DFT results

Crystal; Symmetry; System; Method; Result
TiSiO4; F-43m; started as F-43m; r2SCANh; calculated electronic band gap 5.5 eV
LiAu2Sb2; I4/mmm; -; DFT-PBE; DOS within ~0.2 eV of EF 0.275 states/eV per atom
CuPt-ordered In2AsSb; -; -; DFT-PBE; atomic volume 33 Å³ per atom
SiGe; Amm2; (100) plane strained biaxially by -1.2%; PET-MAD-S 1.6 (machine-learned potential); atomic volume 21 Å³ per atom